First-principles data

DFT-r2SCAN predicts that O diffusion along the Σ9 (221)[1-10] symmetric tilt grain boundary in fcc Ir (remark: this method missed its lab check) has an activation energy including any defect formation (along [1-10]) of 0.39 eV, an activation energy including any defect formation (along [11-4]) of 2.09 eV, an activation energy in the easiest direction minus the bulk's of -2.47 eV and an activation energy in the easiest direction minus the bulk's, plus the segregation energy of -3.32 eV.
DFT-PBEsol gives Si diffusion along the Σ5(310)[001] symmetric tilt GB in bcc W (remark: the same calculation in r2SCAN missed its lab check) an activation energy including any defect formation (along [001]) of 2.31 eV, an activation energy including any defect formation (along [1-30]) of 2.31 eV, an activation energy in the easiest direction minus the bulk's of -2.66 eV and an activation energy in the easiest direction minus the bulk's, plus the segregation energy of -3.62 eV.
DFT-r2SCAN gives Al diffusion along the Σ13 (510)[001] symmetric tilt grain boundary in fcc Cu (remark: this method missed its lab check) an activation energy including any defect formation (along [001]) of 0.73 eV and an activation energy including any defect formation (along [1-50]) of 1.87 eV.
DFT-PBEsol predicts that oxygen interfacial diffusion at the coincidence-lattice interface of W(110) against N-terminated TiN(111) (commensurate 14:13 interface supercell, rotated 0.8°, TiN strained 0.8%/-2.2%) (remark: the same calculation in r2SCAN missed its lab check; an idealized interface) has an activation energy including any defect formation (along [-111]) of 1.87 eV, an activation energy including any defect formation (along [1-12]) of 1.87 eV, an activation energy in the easiest direction minus the bulk's of 1.66 eV and an activation energy in the easiest direction minus the bulk's, plus the segregation energy of -0.66 eV.
DFT-PBEsol predicts that Ge diffusion along the Σ7 (21-30)[0001] symmetric tilt grain boundary in hcp Ru (remark: the same calculation in r2SCAN missed its lab check) has an activation energy including any defect formation (along [0001]) of 2.49 eV and an activation energy including any defect formation (along [4-510]) of 3.72 eV.
DFT-r2SCAN predicts that Co diffusion along the Cu(111)/O-terminated α-quartz SiO2(0001) coincidence interface (commensurate 4:1 interface supercell, rotated 0°, SiO2 strained 2.8%/2.8%) (remark: this method missed its lab check; an idealized interface; may depend on the cell's width) has an activation energy including any defect formation (along [-101]) of 1.01 eV, an activation energy in the easiest direction minus the bulk's of -0.97 eV and an activation energy in the easiest direction minus the bulk's, plus the segregation energy of -1.32 eV.
DFT-PBEsol gives Si diffusion along the coincidence interface of Rh(111) with Si-terminated 3C-SiC(111) (commensurate 4:3 interface supercell, rotated 30°, SiC strained 0.7%/0.7%) (remark: the same calculation in r2SCAN missed its lab check; an idealized interface) an activation energy including any defect formation (along [-101]) of 2.74 eV, an activation energy including any defect formation (along [1-21]) of 2.74 eV, an activation energy in the easiest direction minus the bulk's of -0.50 eV and an activation energy in the easiest direction minus the bulk's, plus the segregation energy of -0.57 eV.
RPBE predicts that migration of Sc atoms through the bulk aluminum lattice (remark: the same calculation in r2SCAN missed its lab check) has an activation energy including any defect formation of 1.45 eV.
RPBE predicts that migration of Ru atoms through the bulk rhodium lattice (remark: the same calculation in r2SCAN missed its lab check; not relaxed in its magnetic state) has an activation energy including any defect formation of 3.76 eV.
DFT-PBEsol predicts that zirconium interfacial diffusion at the coincidence-lattice interface of Cu(111) against Ta-terminated WC-type TaN(0001) (commensurate 4:3 interface supercell, rotated 30°, TaN strained -0.6%/-0.6%) (remark: the same calculation in r2SCAN missed its lab check; an idealized interface) has an activation energy including any defect formation (along [-101]) of 0.99 eV, an activation energy including any defect formation (along [1-21]) of 0.99 eV, an activation energy in the easiest direction minus the bulk's of -0.68 eV and an activation energy in the easiest direction minus the bulk's, plus the segregation energy of -0.87 eV.
RPBE predicts that Zr diffusion in bulk bcc Mo (remark: the same calculation in r2SCAN missed its lab check) has an activation energy including any defect formation of 3.89 eV.
DFT-PBEsol gives S diffusion along the coincidence interface of Ir(111) with Al-terminated α-Al2O3(0001) (matched at 3:1 surface cells, rotated by 30°, Al2O3 strained by -1.1% and -1.1%) (remark: the same calculation in r2SCAN missed its lab check; an idealized interface; the cell's two interfaces act on each other across the thin layer) an activation energy including any defect formation (along [-101]) of 2.44 eV, an activation energy including any defect formation (along [1-21]) of 2.44 eV, an activation energy in the easiest direction minus the bulk's of -0.58 eV and an activation energy in the easiest direction minus the bulk's, plus the segregation energy of -2.07 eV.